Simulation summary

Within hybrid DFT (HSE06), a neutral Te-on-Se antisite (site 2 of 5) in Cd8Se7Te (space group Pm) (32-atom cell) is found to have a calculated largest energy gap near the Fermi level of 1.508 eV and a calculated energy separation between the highest filled and lowest empty states of 1.508 eV.
A neutral indium monovacancy (site 1 of 2) in Al$_{3}$GaIn$_{2}$N$_{6}$ (space group R3, #146) (48-atom simulation cell) was studied in r2SCAN+rVV10, where its calculated largest energy gap near the Fermi level equals 1.019 eV and its calculated energy separation between the highest filled and lowest empty states equals 0.629 eV.
Within B3PW91, a neutral Se vacancy (site 1 of 4) in In3Se2S (space group P3m1) (48-atom cell) is found to have a calculated largest energy gap near the Fermi level of 1.296 eV and a calculated energy separation between the highest filled and lowest empty states of 1.296 eV.
Zn$_{2}$CdMgTe$_{4}$ (space group R3m, #160) was studied in r2SCAN+D3(BJ), where its calculated largest energy gap near the Fermi level equals 1.421 eV and its calculated energy separation between the highest filled and lowest empty states equals 1.421 eV.